- h-BN (P63/mmc), Be on B's site next to Si on B's site, at the measured lattice, charge +1, spin 1/2, about C1 symmetry, nucleus: B with 3 N at 1.43 to 1.45 Å, 1.45 Å from the atom with the most spin: r2SCAN on HSE06 geometries (remark: in a test radical the isotropic part was over 25% off the all-electron value) isotropic ¹¹B hyperfine coupling a -17.6 MHz, axial ¹¹B hyperfine coupling b (A∥ = a + 2b) 2.35 MHz